| Compound | Space group | System | Functional | Remark | Net moment [μB/atom] | measured |
|---|---|---|---|---|---|---|
| NiAgRh5 | R3m | - | DFT-PBEsol | - | 0.07 | - |
| Co4Pd3 | No. 166 | - | DFT-PBEsol | - | 1.13 | - |
| Co2FeSi | Fm-3m | - | vdW-DF | - | 1.35 | saturation moment per atom = 1.49 μB (bulk) |
| Mn2Te | No. 63 | - | HISS | not the ground state | 2.61 | - |
| Fe5PtPd4 | No. 65 | - | SCAN+rVV10 | - | 1.74 | - |
| Cr2TiVN4 | No. 8 | fixed Cr2TiNbN4 cell | DFT-PBEsol | - | 0.00 | - |
| double perovskite Ba2CuOsO6 | - | (001) biaxial strain, ε = -1.5% | DFT-r2SCAN | - | 0.23 | - |
| Pb3ZrTiRuO9 | No. 38 | (100) biaxial strain, ε = +2.4% | TASK | - | 0.13 | - |
| ScHfIrCo | F-43m | +2% biaxial strain in the (110) plane | DFT-r2SCAN | - | 0.26 | - |
| MnFe6Ge6 | No. 191 | - | DFT-PBEsol | - | 0.93 | - |
| Co2Cu5Ni5 | C2/m | - | r2SCAN+rVV10 | - | 0.54 | - |
| TaMnPtRh | No. 119 | - | TM | - | 0.00 | - |
| NiRhPdGa | No. 216 | +2% biaxial strain parallel to (001), zero out-of-plane strain | DFT (LDA) | - | 0.18 | - |
| SbRuO3 | No. 221 | - | revTPSS | doubtful | 0.21 | - |
| mercury chromite | No. 141 | - | HISS | - | 0.00 | - |
| Co3CuMg2 | P3m1 | at 4.5 GPa | GAM | - | 0.84 | - |